ωB97M-V/C-PCM//B3LYP-D4 gives Si–O bond cleavage by aqueous F⁻ in the low-k organosilicate cluster model Si(OSiH3)2(CH3)-OSiH3 (plus 3 explicit H2O, etchant conc. 1 M, proceeding associatively) (remark: this method missed its lab check) a Gibbs free energy of association of the separated reactants into the reactant complex at 25 °C of 49.1 kJ mol⁻¹, a free energy of the Si–F bond-forming transition state TS1 relative to the isolated reactants at 25 °C of 58.0 kJ mol⁻¹, a Gibbs free energy of the intermediate (adduct) relative to the separated reactants at 25 °C of 41.6 kJ mol⁻¹, a Gibbs energy of the Si–O cleavage transition state (TS2) at 25 °C measured from the reactants at infinite separation of 79.6 kJ mol⁻¹ and a relative free energy of the product complex (PC) at 25 °C, with the sum of the isolated reactants set to zero of 68.7 kJ mol⁻¹.
LC-ωPBE-D3(BJ)/SMD//B3LYP-D4 gives Ge(OH)3–OGeH3 + H2O (aqueous Ge–O cleavage, GeO2 cluster model) (microsolvated by 3 additional waters, in pure water, associative channel) (remark: this method missed its lab check) a Gibbs free energy of association of the separated reactants into the reactant complex at 25 °C of 17.8 kJ mol⁻¹, a G(first intermediate, adduct) − G(separated reactants) at 25 °C of 38.3 kJ mol⁻¹, a G(INT2, adduct) − G(separated reactants) at 25 °C of 67.6 kJ mol⁻¹, a ΔG(INT3, adduct) vs. separated reactants at 25 °C of 40.3 kJ mol⁻¹, a TS4 Gibbs energy ΔG referenced to the separate reactants at 25 °C (Ge–O bond rupture) of 42.6 kJ mol⁻¹ and a relative free energy of the product complex (PC) at 25 °C, with the sum of the isolated reactants set to zero of 21.6 kJ mol⁻¹.